Computed values

crystal, system, theory, remark, "surface excess energy per unit area, averaged over the top and bottom surfaces and referenced to the crystal and free HF and H2O at 0 K [J/m2]", "energy above the monoclinic bulk (space group P21/c), with HF and H2O referenced to the free molecules at 0 K [meV per cation]"
freestanding (001)-oriented tetragonal HfO2 (P42/nmc) thin film with a thickness of 6 cation layers, "Miller indices refer to a 3.6 × 3.6 × 5.2 Å cell, 1 O per 25 Å² cell on each surface replaced by 2 F each", LDA on r2SCAN+rVV10 geometries, "not checked against measurements; the film left that phase as it relaxed, and what it became depends on the search", -0.289, 38.1